Computed values

Q: What does HSE06 ΔSCF on r2SCAN+rVV10 geometries give for a surface Zr atom (bonded to 6 O, and to Cl of the adsorbate; 1.6 Å below the adsorbate-free surface's top heavy atom; one of 2 alike) beside intact adsorbed BCl3 on hydroxylated (-111) face of monoclinic-phase ZrO2 bearing 4.5 bridging OH groups per square nanometer (coverage 0.75 × 10¹⁴ cm⁻²) (remark: its lab check passed, but had no case like this; its calibration, in a metal, may not carry over; a bond of the surface opens; less sure for a transition metal in a compound)?
A: The core-level Zr 3d5/2 binding energy (from the vacuum level of the adsorbate-free surface, calibrated to one measured line) is 186.33 eV.